First-principles data

| Compound | Symmetry | Case | Theory | Lowest zone-center optical phonon frequency (negative if imaginary) [1/cm] |
|---|---|---|---|---|
| HgMnSeTe | P3m1 | - | MACE-MPA-0 (machine-learned potential) | 34.18 |
| hexagonal lanthanum oxysulphide | - | biaxial ε∥ = +1.5%, (0001) plane | MACE-MPA-0 (machine-learned potential) | 84.21 |